First-principles data

monoclinic ZrO2 (space group P21/c), Cl on O's site, charge +2, spin 1/2, on the O site with 3 Zr at a mean 2.09 Å, about C1 symmetry, nucleus: Cl with 2 O at 2.40 to 2.60 Å and 4 Zr at 2.45 to 2.95 Å, part of the defect, 2.4 Å from the atom with the most spin by DFT-HSE06 (remark: this charge is never the stable one; the isotropic part lacks core polarization; in a test radical the isotropic part was over 25% off the all-electron value) -> isotropic ³⁵Cl hyperfine coupling a 48.8 MHz, axial ³⁵Cl hyperfine coupling b (A∥ = a + 2b) 32.5 MHz
α-aluminum oxide, Cl–vacancy defect pair (Cl_O–V_O), charge 0, spin 1/2, about C1 symmetry, nucleus: Cl with 4 Al at 2.17 to 2.33 Å, part of the defect, 2.27 Å from the atom with the most spin by DD-PBE0 on HSE06 geometries (remark: the isotropic part lacks core polarization) -> isotropic ³⁵Cl hyperfine coupling a 15.8 MHz, axial ³⁵Cl hyperfine coupling b (A∥ = a + 2b) 0.97 MHz
diamond (carbon), substitutional Cl impurity (Cl_C), charge +1, spin 1, about C2v symmetry, nucleus: Cl with 4 C at 1.69 to 2.03 Å, part of the defect, 2.03 Å from the atom with the most spin by PBEsol on HSE06 geometries (remark: the isotropic part lacks core polarization; in a test radical the isotropic part was over 25% off the all-electron value) -> isotropic ³⁵Cl hyperfine coupling a 265 MHz, axial ³⁵Cl hyperfine coupling b (A∥ = a + 2b) -9.20 MHz